compound, symmetry, system, method, remark, E_surf [J/m²]
W₂PdN₃ (10-11) surface, "P-6m2, #187", -, DFT-PBEsol, -, 2.35
Pd₃La₃O₁₁ (110) surface, "Pn-3, #201", -, DFT (r2SCAN), -, 1.39
Hg₃AgPd₄ (301) surface, "P4/mmm, #123", -, DFT (r2SCAN), -, 1.07
Zr3Ru2OsB3, P2/m, (110) surface, DFT (r2SCAN), -, 3.00
YLa₃₁CTe₂₃ (001) surface, "P1, #1", -, r²SCAN+rVV10, -, 0.89
Ga₂MgSiP₄ (120) surface, "Pmn2₁, #31", -, DFT (r2SCAN), -, 0.78
W₃C₂O₂ (01-15) surface, "R-3m, #166", -, DFT (r2SCAN), -, 3.23
ZnBe₃Po₄ (331) surface, "P-43m, #215", -, DFT (r2SCAN), -, 0.41
Au₃CuY₃CaSi₄ (11-22) surface, "P6₃/mmc, #194", -, DFT-PBEsol, -, 1.28
OsMoB₂ (001) surface, "Imm2, #44", -, DFT-PBEsol, -, 3.04
AlNi₂Si₃ (100) surface, "Pn-3m, #224", NSP calculation, DFT (r2SCAN), -, 2.08
Ta4GeC3, R-3m, (01-18) surface, DFT (r2SCAN), -, 1.91
ordered MgTe₀.₂Se₀.₈ (112) surface, "I4/mmm, #139", -, DFT (r2SCAN), -, 0.37
Ir₃WY₂ (01-15) surface, "R-3m, #166", -, DFT (r2SCAN), -, 2.25
InCdF₃ (104) surface, "P4/nmm, #129", -, r²SCAN+rVV10, -, 0.42
tin(IV) selenide (SnSe₂), "C2/m, #12", (100)-oriented surface, r²SCAN+rVV10, -, 0.24
MgTl₂O₄ (100) surface, "Fd-3m, #227", -, DFT (r2SCAN), -, 0.91
Cu₃InB₂O₆ (11-26) surface, "R-3, #148", -, DFT (r2SCAN), may be polar, 0.80
CoBiTeO₆ (0001) surface, "P-31c, #163", NSP calculation, DFT (r2SCAN), -, 0.82
TiP-type zirconium monoarsenide (10-11) surface, -, -, DFT (r2SCAN), -, 1.35
inverse perovskite lithium barium fluoride (110) surface, -, alternate slab termination, DFT (r2SCAN), may be polar, 2.85
Ta₄Hf₃Ba₈O₂₄ (221) surface, "Cmmm, #65", -, DFT (r2SCAN), -, 1.26
Pt₂MgSr₂ (011) surface, "Immm, #71", -, DFT (r2SCAN), -, 0.77
NiRh2Bi6, P21/c, "(100) surface, no spin", DFT (r2SCAN), -, 0.64
fluorosulfonyl azide (N₃SO₂F), "Cc, #9", (041)-oriented surface, r²SCAN+rVV10, -, 0.14
MgAl4As4Te, Pca21, (010) surface, r²SCAN+rVV10, -, 0.41
AlIr₂Ta₂Sb (112) surface, "I-42d, #122", -, DFT-PBEsol, may be polar, 2.11
Ti7NbN8, Fm-3m, (100) surface, DFT (r2SCAN), -, 1.49
In₂TlKSe₄ (110) surface, "P4/mcc, #124", -, r²SCAN+rVV10, may be polar, 0.75
AlZn₇Cu₁₆BiSi₇Te₃₂ (111) surface, "Cm, #8", -, DFT (r2SCAN), may be polar, 0.34
Cs₂N₃I (102) surface, "I4/mmm, #139", -, r²SCAN+rVV10, -, 0.27
AlRe₃HfSc (01-15) surface, "R3m, #160", -, DFT (r2SCAN), -, 2.51